Simulation summary

CaFeO4 (space group I41/amd)
functional: r2SCAN
elastic shear modulus: 28 GPa
Young's modulus: 75 GPa

Nd15Bi2O4(AsO4)15 (space group P1, no. 1)
functional: r2SCAN
crystallographic density Dx: 6.08 g/cm³
energy above the convex hull of competing phases: 28 meV atom⁻¹

Ti4NiCd4 (space group I4/mmm, no. 139), (110) face
functional: r2SCAN
γ_surf: 1.09 J m⁻²

MgPt3Al4 (space group R-3m, no. 166)
functional: r2SCAN
incompressibility: 138 GPa

Zn20Ge2Si18AsN39 (space group P1)
functional: r2SCAN
calculated band-gap energy: 2.39 eV

Zr6CuAu2 (space group Fmmm), (113) surface
functional: PBEsol
γ_surf: 1.86 J m⁻²

Ti8O15 (space group C2/m, no. 12)
functional: PBEsol
formation energy per atom: -3.10 eV atom⁻¹
experiment: Ti8O15 (P-1): formation enthalpy = -7105 kJ/mol, or -3.2017 eV/atom (298 K)

CeNi5 (space group P6/mmm, no. 191)
functional: r2SCAN
highest magnetic moment on any atom: 0.47 μ_B
saturation magnetisation μ_0M_s: 0.16 T
magnitude of the spin polarization at the Fermi level: 53 %

TaNb4S4 (space group I4/m, no. 87), (310) face
functional: PBEsol
γ_surf: 1.27 J m⁻²

RbPt2IrSe6 (space group C2/m, no. 12)
functional: r2SCAN+rVV10
formation energy per atom: -0.55 eV atom⁻¹

Hf3MoO9 (space group P-1, no. 2)
functional: r2SCAN
volume per atom: 11.8 Å³/atom

SnWO4 (space group P213)
functional: r2SCAN+U+rVV10
calculated lowest direct bandgap: 3.93 eV
experiment: optical gap = 2.91 eV (β, powder, microcubes)

Ti4ON3 (space group Pm-3m, no. 221)
functional: r2SCAN
crystallographic density Dx: 5.44 g/cm³
energy above the convex hull of competing phases: 59 meV atom⁻¹
cohesive energy: 6.59 eV atom⁻¹
density of states at the Fermi energy: 0.47 per eV per atom

TaNi12CuZn2 (space group I4/mmm, no. 139), (001) face
functional: r2SCAN
γ_surf: 2.43 J m⁻²

Mg3VS4 (space group Cmmm), start: r²SCAN
functional: G0W0@r2SCAN
G0W0 quasiparticle band gap (r2SCAN starting point): 2.52 eV
G0W0/r2SCAN lowest spin-allowed direct bandgap: 2.70 eV
CBM exchange splitting ΔEex (G₀W₀/r²SCAN): 0.00 eV
VBM spin splitting from G0W0 with an r2SCAN starting point: 0.00 eV

cadmium hydroxychloride (Cd(OH)Cl) (space group P-3m1, no. 164)
functional: r2SCAN
total magnetic moment per atom: 0.00 μ_B/atom

YBiW2N6 (space group R3, no. 146)
functional: HSE06
formation energy per atom: -0.37 eV atom⁻¹

barium carbide (BaC2) (space group P3121, no. 152)
functional: HSE06
Nv*K* (electrons, HSE06): 3.6
effective mass m* of electrons along the axis of smallest mass from the HSE06 hybrid functional: 0.56 m_0
largest principal electron effective mass (HSE06): 0.72 m_0
min[E_CB2(k) − E_CB1(k)] for k near the CBM (HSE06): 0.80 eV
assured HSE06 conduction-band complexity factor: 3.6
assured conduction-band density of states effective mass at the HSE06 level: 1.41 m_0

Zr3NiCu4 (space group P4/mmm)
functional: r2SCAN
total magnetic moment per atom: 0.16 μ_B/atom

CuP (space group Pbca, no. 61), (100) face
functional: r2SCAN
work function φ: 4.50 eV

NaCaMgCo2Ge2 (space group P4/nmm, no. 129)
functional: PBEsol
volume per atom: 19.9 Å³/atom

ZrFeCo (space group Imma, no. 74), (013) face
functional: r2SCAN
γ_surf: 2.31 J m⁻²

chalcopyrite copper gallium telluride (space group I-42d, no. 122), H interstitial (H_{i})
functional: r2SCAN+rVV10, against HSE06's band edges
donor ionization energy: 0.87 eV
acceptor ionization energy ΔEA from the valence band edge: 0.52 eV
deepest defect level measured from the nearest band edge: 0.52 eV
E_f(H_i⁺, EF = E_VBM): 1.56 eV

Gd2TiO5 (space group C2/c, no. 15), (310) face
functional: HSE06, as a correction to r2SCAN
remark: the crystal distorts in a learned potential
EA (HSE06): 2.10 eV
HSE06 ionization potential: 6.74 eV